With r2SCAN+rVV10, we obtain for SrGa4 (112) [I4/mmm] on HfRu (100) [Pm-3m] a work of separation W_sep of 3.73 J m⁻², a shortest nearest-neighbor distance across the interface of 2.53 Å and a work function of the film minus that of the substrate of -0.16 eV. With HSE06+SOC, we obtain for Al0.75Ga0.25P0.6875Sb0.3125/Al0.5625In0.4375P on GaAs(001) a hole barrier from the first layer into the second layer of 0.729 eV and a calculated bandgap of the first layer of 1.488 eV. Calculations on NbPd3 (001) [I4/mmm] on Ta2B (001) [I4/mcm] with r2SCAN+rVV10 yield a work of separation W_sep of 5.56 J m⁻², a shortest nearest-neighbor distance across the interface of 2.74 Å and a work function of the film minus that of the substrate of -0.35 eV. Calculations on the InAs–a-Si0.9Al0.1O1.95 interface with r2SCAN with hybrid band edges (remark: a learned potential made the glass; this method failed its lab check) yield a conduction-band offset ΔEc (barrier for electrons) of 5.261 eV and a valence-band offset ΔEv (barrier for holes) of 3.821 eV. Calculations on ZrN (100) [Fm-3m] on FeBO3 (10-14) [R-3c] with r2SCAN+rVV10 (remark: this method failed a lab check: work of separation) yield a work of separation W_sep of 2.33 J m⁻². With r2SCAN+rVV10, we obtain for WSi2 (001) [I4/mmm] on PbTiO3 (100) [Pm-3m] (remark: this method failed a lab check: work of separation) a work of separation W_sep of 1.92 J m⁻². Calculations on monolayer HfSe2 on a CoSi2 (111) electrode with r2SCAN+rVV10 yield an unrelaxed work of separation W_sep of 0.526 J m⁻², an interface distance d of 2.657 Å, a contact work function of 5.179 eV and a change in vacuum level upon adsorption of the 2D material of -0.320 eV. With r2SCAN with hybrid band edges, we obtain for the 4H-SiC–a-Hf0.8La0.2O1.38N0.35 interface (remark: a learned potential made the glass; this method failed a lab check: barrier for electrons) a conduction-band offset ΔEc (barrier for electrons) of 0.334 eV. Calculations on P63/mmc Nd(0001) on R-3c NdAlO3(0001) with r2SCAN+rVV10 with HSE06 band edges (remark: this method failed a lab check: a barrier's change between two metals on one substrate; 4f levels left out) yield an electron injection barrier of 1.29 eV and a hole injection barrier of 4.38 eV. Calculations on crystalline Ta3WN4 on amorphous ZrO2 with 2 O/nm² between them with r2SCAN with HSE06 band edges (remark: a learned potential made the glass; doubtful) yield a hole injection barrier of 3.22 eV. Calculations on Y3Si5(0001)/Si(111), F interstitial at the interface (incorporated dose: 1.3x10^14 at/cm2) with hybrid DFT (HSE06) (remark: an idealized interface; the same calculation in r2SCAN failed its lab check) yield an E(impurity at interface) − E(impurity in bulk Si) of -3.44 eV, an energy to transfer the dopant from the Y3Si5 interior to the interface of -1.10 eV, a ΔE for impurity transfer (bulk Si → bulk Y3Si5) of -2.34 eV and a ΔΦBn (doped − undoped) of -0.01 eV. Calculations on ZnSe (110) [F-43m]/As2Te3 (201) [C2/m] with r2SCAN+rVV10 with HSE06 band edges yield a hole barrier from the film into the substrate of -0.85 eV and an electron barrier from the substrate into the film of 0.82 eV.